Calculated properties

At the rev-vdW-DF2 level, the band of the C-C stretch of CH3 bonded to C (mixed with the N-C stretch of CH3 bonded to N; the higher in wavenumber of 2 such; 3 modes per cell) at the reacting site after the step O-H* + Hf(NEtMe)4 → O-Hf(NEtMe)3* + HNEtMe on α-cristobalite SiO2(101) with 4.9 single silanols per nm² (1.6 nm² cell) (remark: such values missed their lab check in r2SCAN+rVV10; the product may have lower forms) shows a mean harmonic wavenumber weighted by IR intensity of 1016 cm^-1.
At the HSE06 at r2SCAN's lattice level, the C vacancy adjacent to a Mg-for-Si substitution (V(C)–Mg(Si)) in 4H-SiC (4H polytype, charge -1, Cs symmetry, local vibrational mode: the 2nd highest of 3, mostly of atoms other than the defect's Mg, in a phonon gap) (remark: its lab check passed, but had no case like this) shows a ν_harm of 699 cm^-1.
At the rev-vdW-DF2 level, the band of the O-H stretch of hydrogen-bonded OH bonded to two Hf (the 3rd highest in wavenumber of 3 such; one mode per cell) at the reacting site after the step O-H* + TaCl5 → O-TaCl4* + HCl on HfO2(-111) (monoclinic, hydroxylated, terminal OH 2.3/nm², bridging OH 2.3/nm²) (supercell cross-section 1.3 nm²) (remark: such values missed their lab check in r2SCAN+rVV10; the product may have lower forms) shows a ν̃_harm of 2891 cm^-1.
According to HSE06 at r2SCAN's lattice, a P-on-In antisite adjacent to a Cd-for-In substitution (P(In)–Cd(In)) in cubic InP in F-43m, No. 216 (charge -1, C1 symmetry, local vibrational mode: the 2nd highest of 10) has a harmonic wavenumber for a supercell of 64 lattice sites with single-k-point sampling of 408 cm^-1.
At the RPBE at r2SCAN's lattice level, B on Si's site next to interstitial Co in diamond cubic Si in Fd-3m (charge 0, C3v symmetry, local vibrational mode: the highest of 2, mainly a stretch of Si-B) shows a harmonic wavenumber for a supercell of 64 lattice sites with single-k-point sampling of 680 cm^-1.
According to r2SCAN+rVV10, the band of the symmetric B-H stretch of BH2 bonded to Ge (one mode per cell) at the reacting site after the step BH3(g) → BH2* + H* (at two bonded surface atoms (bare Ge and bare Ge)) on otherwise H-covered Ge(110) (1.4 nm² cell) (remark: the product may have lower forms) has a ν̃_harm of 2572 cm^-1, an anharmonic vibrational frequency in the Morse approximation of 2472 cm^-1 and a harmonic frequency with H replaced by D of 1859 cm^-1.
At the RPBE at r2SCAN's lattice level, a Ga-on-As antisite adjacent to a C-for-As substitution (Ga(As)–C(As)) in cubic GaAs (charge -1, Cs symmetry, local vibrational mode: the 2nd highest of 3) (remark: the structure may be metastable in r2SCAN; may depend on the cell's size and k-points) shows a ν_harm of 563 cm^-1.
At the r2SCAN+rVV10 level, a loss peak (mostly the bend of NH bonded to two Si) in the infrared difference spectrum (after less before, reacting groups only, field normal to the surface, 20 cm-1 line width) of the step N-H* + HfCl4 → N-HfCl3* + HCl on (10-10)-oriented β-Si3N4 with 4.5 NH2 and 4.5 NH surface species per nm² (supercell cross-section 1.3 nm²) (remark: such values missed their lab check in r2SCAN+rVV10; the product may have lower forms) shows a ν̃_harm of 1168 cm^-1.